DFT results

Formula & Case & Functional & Remark & Bond dissociation energy at 0 K [eV] \\
\hline
gas-phase dissociation Htriaz → CH3CHNNNHCH(CH3)2 + CH3 & parent molecule: 1,3-diisopropyltriazene & ωB97M-V//ωB97X-D3(BJ) & not checked against measurements & 2.96 \\
splitting of a free RhFCl molecule into neutral RhCl and F fragments & - & B2GP-PLYP-D3(BJ)//ωB97X-D3(BJ) & not checked against measurements & 3.90 \\
the gas-phase dissociation RhH(chd) → RhH + chd & chd: 1,3-cyclohexadiene & PBE0-D3(BJ)//ωB97X-D3(BJ) & not checked against measurements & 2.06 \\
gas-phase B(SiH3)3 fragmentation yielding B(SiH3)2 and SiH3 & - & r2SCAN-D4//ωB97X-D3(BJ) & not checked against measurements & 3.25 \\